Simulation summary

1. rhombohedral FeNi3 in R-3m: DFT (r2SCAN) (remark: doubtful: it includes the strain energy of another functional's geometry) E_form 0.0 eV per atom